formula & space group & case & functional & remark & result \\
\hline
AgAl2Se4 & #111 & keeping the AgAl2Te4 lattice & DFT (PBEsol) & - & density of electronic states g(E) within roughly 0.2 eV on either side of the Fermi level 0.827 states/eV per atom; Hill shear modulus 12.12 GPa; aggregate Young's modulus Y (VRH) 27.80 GPa; elastic stiffness constant C11 28.10 GPa; elastic stiffness constant C12 10.33 GPa; elastic stiffness constant C13 5.04 GPa \\
PrNi5 & P6/mmm & +2.4% biaxial strain in the (0001) plane & MGGAC & doubtful: the cells may differ in a second way, such as a distortion that only some of them made, so their differences needn't come from the stated change & density of electronic states g(E) within roughly 0.2 eV on either side of the Fermi level 0.710 states/eV per atom \\
FeIrNiV & #47 & (001)-plane biaxial strain: -1% & PBEsol+SOC & doubtful & density of electronic states g(E) within roughly 0.2 eV on either side of the Fermi level 0.684 states/eV per atom; maximum spin magnetic moment on a single atom 1.865 μB; magnitude of the largest atomic orbital magnetic moment 0.065 μB \\
B4FePt3 & #25 & keeping the FeNi3B4 lattice & TM & - & density of electronic states g(E) within roughly 0.2 eV on either side of the Fermi level 0.301 states/eV per atom \\